Calculated properties

diamond-cubic Ge (Fd-3m), S on Ge's site next to Sn on Ge's site, net spin 1 μB at charge +1 and 0 μB at charge 0 | HSE06 (remark: it has rearranged away from the named sites; one vibration describes it poorly; such barriers missed their lab check, and real ones can be far lower) | classical capture barrier from the configuration-coordinate curves (hole capture at charge 0): 0.05 eV
gaseous SeCl(OtBu), name: (tert-butoxo)chloroselenium | binary-encounter-Bethe (BEB) theory on Hartree-Fock orbitals with an ωB97M-V threshold (remark: not checked against measurements) | total electron-impact ionization cross section at 10 eV: 0.299 Å² | total electron-impact ionization cross section at 12 eV: 0.741 Å² | total electron-impact ionization cross section at 15 eV: 2.19 Å² | total electron-impact ionization cross section at 20 eV: 6.15 Å² | total electron-impact ionization cross section at 30 eV: 12.1 Å² | total electron-impact ionization cross section at 50 eV: 17.2 Å²
amorphous multicomponent oxide with In, Ga and Zn cations in a mole ratio of 1:3:6, Ga atom (neighbours O at 1.79, 1.90, 1.91 and 1.94 Å; nearest metal Ga at 2.81 Å; 2.4 Å from the defect) at an O vacancy (charge +2; the missing O was bonded to 1 Ga and 2 Zn; nearest metals Zn at 1.8 Å, Ga at 2.4 Å, Zn at 2.5 Å, Zn at 2.7 Å and Ga at 2.8 Å) | r2SCAN (remark: not checked against measurements; a learned potential made the glass; includes a lasting rearrangement of the glass; without the cell's charged background, about 0.2 eV higher per unit of positive charge; with the core hole its sign may differ) | initial-state Ga 1s binding-energy shift (relative to its element's mean in the defect-free film): 0.69 eV | initial-state Ga 1s binding-energy shift (relative to the same atom without the defect): 0.84 eV
4H-SiC (P63mc), F on C's site next to vanadium (V, which isn't a vacancy) on Si's site, 4H polytype, charge +3, spin 1/2, on the quasi-cubic site of C and the quasi-cubic site of Si, about C1 symmetry, nucleus: V with 4 C at 1.89 to 2.18 Å and 3 Si at 2.56 to 2.62 Å, part of the defect and with the most spin | PBEsol on HSE06 geometries (remark: not checked against measurements) | quadrupole coupling eQVzz/h of ⁵¹V: -10.4 MHz
the aqueous conversion of [Hf(C5H7NO4)(OH)2(H2O)2] (distorted pentagonal bipyramidal, singlet, ligand bound by 1 amine N and 2 carboxyl O) to [Hf(C5H8NO4)(OH)3(H2O)] (octahedral, singlet, ligand bound by 2 carboxyl O, protonated at amine N), balanced by liquid water; ligand, in any protonation state: L-glutamate | r2SCAN-D4/SMD//B3LYP-D4 with no outer waters (remark: not checked against measurements) | standard Gibbs energy change at 25 °C: -0.1 kJ/mol
hexagonal gallium mononitride, S-vacancy pair (SN–VN), most favourable atomic arrangement for each defect charge | DD-r2SCAN (remark: its two charges lie on unlike sites or axes; not checked against measurements) | transition level above valence band (+1/0): 2.85 eV | pressure coefficient of the transition level's height above the valence band (+1/0): 0 meV/GPa | pressure coefficient of the transition level's depth below the conduction band (+1/0): 37 meV/GPa
Al on Zr's site near the interface of amorphous ZrO2 on amorphous Al2O3, 4.7 Å into the amorphous ZrO2 from interface 1, at a site bonded to 6 O | HISS (remark: one site in one model; involves a charge at which the stack's own anions bond to each other; not converged with the cell's size; the same calculation in HSE06 missed its lab check) | effective correlation energy U (charge 0): -0.69 eV
amorphous In-Ga-O with In:Ga = 2:1, In atom (bonded to 5 O; to 6 O without the defect; 3.97 Å from the defect) at an O vacancy holding one H (charge -1; as H on metal; the missing O was bonded to 2 In and 2 Ga; nearest metals In at 1.6 Å, In at 2.0 Å, Ga at 2.2 Å, Ga at 3.0 Å and Ga at 3.3 Å) | r2SCAN (remark: such values missed their lab check, which had only other elements; a learned potential made the glass; it may ionize in a larger cell; metals trap two of the electrons, and in HSE06 such forms are almost never as stable as charge +1; includes a lasting rearrangement of the glass) | quadrupole coupling C_Q of ¹¹⁵In: 230 MHz | field-gradient asymmetry η: 0.28
amorphous In-Ga-Zn oxide (In:Ga:Zn = 1:4:1), Zn atom (bonded to 4 O; 2.41 Å from the defect) at interstitial H (charge +1; as a hydroxyl; nearest metals Ga at 2.2 Å, Zn at 2.4 Å, Ga at 2.7 Å, In at 2.8 Å and In at 2.9 Å) | r2SCAN (remark: not checked against measurements; a learned potential made the glass; without the cell's charged background, about 0.2 eV higher per unit of positive charge; with the core hole its sign may differ) | initial-state Zn 1s binding-energy shift (relative to its element's mean in the defect-free film): -0.06 eV | initial-state Zn 1s binding-energy shift (relative to the same atom without the defect): 0.26 eV
clean α-Al₂O₃(1-102), Cl atom (bonded to Hf) of intact adsorbed HfCl4, adsorbed at a surface density of 0.82 × 10¹⁴ per cm² | PBEsol ΔSCF on r2SCAN+rVV10 geometries (remark: its lab check passed, but had no case like this) | core-level Cl 2p3/2 binding energy (from the vacuum level of the adsorbate-free surface, calibrated to one measured line): 203.52 eV
the product complex of the gas-phase ligand exchange InH(CH3)2 + AlH3 → InH2(CH3) + AlH2(CH3), singlet | ωB97X-D3(BJ) | H-Al Mayer bond order (additional bond between the two reactants): 0.56 | total Hirshfeld charge on the first reactant's atoms: 0.05 e
the reaction CH3CH(CH3)OH* → CH3CH(CH2)OH* + H* on Mo(110) precovered with 1.7 C6H6 per nm², 1.75 nm² cell | rev-vdW-DF2 | C-H distance in the transition state (breaking bond): 1.53 Å | magnitude of the transition state's imaginary frequency (rigid slab): 1093 cm-1 | net Bader charge on the adsorbate in the transition state: -0.46 e | zero-point correction to the forward barrier: -0.19 eV
one Ta atom on free-standing monolayer 1H-MoS2 with one S vacancy in the upper face, at 6% biaxial tension | rev-vdW-DF2 on r2SCAN+rVV10 geometries (remark: not checked against measurements) | barrier to pass through the sheet from where it lands (from above): 1.28 eV | barrier to pass through the sheet from where it lands (from below): 1.28 eV
sublimation 1/3 Sn3(Me)6S3(s) → SnC2H6S(g), molecular crystal structure, sp. gr. P43212, primitive cell containing 4 f.u. | r2SCAN-D4//rev-vdW-DF2 (remark: the same calculation in rev-vdW-DF2 missed its lab check on differences between like compounds) | sublimation enthalpy at 298 K: 210.0 kJ/mol
Ta_1 on Al(110) | r2SCAN+rVV10 (remark: this method missed its lab check on metal adatoms; the adatom is metastable, as it's lower once it enters or rearranges the surface) | adsorption energy from the free atom (negative if bound): -6.138 eV
Si(100)-(2×1):NH₂,H with one NH₂ and one H per dimer and the NH₂ groups aligned along one side of the row, reaction N-H* + HfCl4 → N-HfCl3* + HCl (first ligand exchange), A = 1.18 nm² per surface cell | ωB97M-V//r2SCAN+rVV10 (remark: r2SCAN+rVV10 missed its lab check on barriers; a higher saddle may lie on the way; the path ends above the lowest product, and the step's own rise may be far lower) | overall barrier (largest rise from any state to a later one, desorption included): 2.41 eV